DFT results

Crystal  System  Functional  Remark  Internuclear distance of the nitrogen-hydrogen bond [angstrom]  Internuclear distance of the nitrogen-silicon bond [angstrom]  Nitrogen–silicon bond distance to the adsorbate [angstrom]  Donated H-bond length (H···N) [angstrom]
NH2/NH-terminated β-Si3N4(0001) with 6.0 NH2 nm⁻² and 6.0 NH nm⁻²  surface N atom (bonded to H and Si, and to Si of the adsorbate; donating an H bond to N; level with the adsorbate-free surface's top heavy atom) beside the adsorbed product of the step N-SiH2I* + NH3 → N-SiH2(NH2)* + HI (earlier: SiH2I2 binds at N-H and loses I as HI), 0.67 nm⁻² coverage  r2SCAN+rVV10  the product may have lower forms  1.02  1.73  1.70  1.98